DFT results

monoclinic TaW3S8 (space group Cm, no. 8) (-1% isotropic strain within the (100) plane) was studied in PBE+D3(BJ), where its strain energy equals 3.339 meV per atom and its average of the two in-plane principal stresses (tension taken as positive) equals -2.917 GPa. Within GFN1-xTB (tight binding), orthorhombic AlB7N8 (space group Cmm2, no. 35) (-1.5% strain along the [100] axis, no transverse cell relaxation) is found to have a strain energy of 4.848 meV per atom and a stress along the uniaxial loading direction (positive for tension) of -10.30 GPa. Within SevenNet-l3i5 (machine-learned potential), monoclinic WGeSi (space group Cm, no. 8) (-4.5% strain along the [010] axis, no transverse cell relaxation) is found to have a strain energy of 29.62 meV per atom and a stress along the uniaxial loading direction (positive for tension) of -15.19 GPa. Within PET-OMat-S (machine-learned potential), tetragonal BaCuGaP2 (space group I-4m2, no. 119) (shear strain of +1.12% between the [100] and [001] directions) is found to have a strain energy of 0.175 meV per atom and a shear component of the stress tensor of 0.240 GPa. Within SevenNet-l3i5 (machine-learned potential), orthorhombic PbAl2ZrO6 (space group Imm2, no. 44) (-4.5% biaxial strain in (010), no Poisson relaxation) is found to have a strain energy of 60.84 meV per atom and an average of the two in-plane principal stresses (tension taken as positive) of -22.09 GPa. Within MACE-MPA-0 (machine-learned potential), orthorhombic TiVO4 (space group Cmmm, no. 65) (-3% strain along the [010] axis, no transverse cell relaxation) is found to have a strain energy of 11.61 meV per atom and a stress along the uniaxial loading direction (positive for tension) of -12.23 GPa. orthorhombic Cu2NiSn (space group Pmmn, no. 59) (+4.5% isotropic strain within the (001) plane) was studied in PET-MAD-S 1.6 (machine-learned potential), where its strain energy equals 28.55 meV per atom and its average of the two in-plane principal stresses (tension taken as positive) equals 6.944 GPa. Within PET-MAD-S 1.6 (machine-learned potential), orthorhombic K5RbS6 (space group Amm2, no. 38) (-4.5% isotropic strain within the (100) plane) is found to have a strain energy of 15.78 meV per atom and an average of the two in-plane principal stresses (tension taken as positive) of -1.794 GPa. Within r2SCAN, hexagonal LuPdIn (space group P-62m, no. 189) (-1% isotropic strain within the (0001) plane) (remark: doubtful) is found to have a strain energy of 2.112 meV per atom. Within MACE-MPA-0+D3(BJ) (machine-learned potential), a sheet of LiSbSe2 (both in-plane lattice constants changed by +2%) is found to have a strain energy of 6.027 meV per atom and a mean normal membrane stress (tension positive) of 2.385 N/m. A sheet of ordered W0.5Mo0.5S2 (both in-plane lattice constants changed by +1%) was studied in GFN1-xTB (tight binding), where its strain energy equals 2.296 meV per atom and its mean normal membrane stress (tension positive) equals 1.184 N/m. Within PBEsol, rhombohedral ordered InGa0.5Al0.5O3 (space group R3, no. 146) (-4.5% isotropic strain within the (0001) plane) is found to have a strain energy of 62.83 meV per atom and an average of the two in-plane principal stresses (tension taken as positive) of -21.68 GPa. Within PET-MAD-S 1.6 (machine-learned potential), TaNbCN (space group P4/mmm) (+2.4% biaxial strain in the (100) plane, other dimensions held) is found to have a strain energy of 21.93 meV per atom and an average of the two in-plane principal stresses (tension taken as positive) of 12.82 GPa. Within PBE, Ge2ZrTiO6 (space group R3m) (+1.2% uniaxial strain along [0001]) is found to have a strain energy of 0.497 meV per atom and a stress along the uniaxial loading direction (positive for tension) of 1.201 GPa. Within PBEsol, rhombohedral MgSnCSe (space group R3m, no. 160) (uniaxial [11-20] strain of -0.8%) is found to have a strain energy of 0.283 meV per atom and a stress along the uniaxial loading direction (positive for tension) of -0.532 GPa. Within MACE-MPA-0 (machine-learned potential), orthorhombic La2Ru6InSi3 (space group Pmm2, no. 25) (uniaxial [001] strain of +1.5%) (remark: doubtful: it relaxed to a cell whose proportions differ from the given one's by over 8%) is found to have a strain energy of 0.584 meV per atom and a stress along the uniaxial loading direction (positive for tension) of 0.708 GPa. Within r2SCAN, beta-K2CO3 (+1.5% strain along the [010] axis, no transverse cell relaxation) is found to have a strain energy of 0.563 meV per atom and a stress along the uniaxial loading direction (positive for tension) of 1.133 GPa. ZrTiCo2Si4 (space group Pm) (+2% biaxial strain in the (100) plane) was studied in CHGNet 0.3.0 (machine-learned potential), where its strain energy equals 3.733 meV per atom and its average of the two in-plane principal stresses (tension taken as positive) equals 2.132 GPa. hexagonal SrIn2SbP (space group P63mc, no. 186) (uniaxial [0001] strain of +1.5%) was studied in rev-vdW-DF2, where its strain energy equals 1.359 meV per atom and its stress along the uniaxial loading direction (positive for tension) equals 0.957 GPa. Al2NP (space group P3m1) (-1.5% biaxial strain in the (0001) plane) was studied in PBE, where its strain energy equals 4.619 meV per atom and its average of the two in-plane principal stresses (tension taken as positive) equals -3.285 GPa. monoclinic ordered In0.5Al0.5GaS3 (space group Cm, no. 8) (+1.5% strain along the [010] axis, no transverse cell relaxation) was studied in PET-OMat-S (machine-learned potential), where its strain energy equals 2.000 meV per atom and its stress along the uniaxial loading direction (positive for tension) equals 2.014 GPa. Within MACE-MPA-0 (machine-learned potential), hexagonal Ta2NbN3 (space group P-6m2, no. 187) (uniaxial [1-100] strain of -0.8%) is found to have a strain energy of 1.157 meV per atom and a stress along the uniaxial loading direction (positive for tension) of -4.208 GPa. Li4Fe3NiO8 (space group R-3m) (-3.6% biaxial strain in the (0001) plane) was studied in PET-OMat-S (machine-learned potential), where its strain energy equals 21.06 meV per atom and its average of the two in-plane principal stresses (tension taken as positive) equals -7.038 GPa. Within PET-OMat-S (machine-learned potential), a sheet of SnZrTe4 (+3% biaxial strain in its plane) is found to have a strain energy of 11.51 meV per atom and a mean normal membrane stress (tension positive) of 1.179 N/m.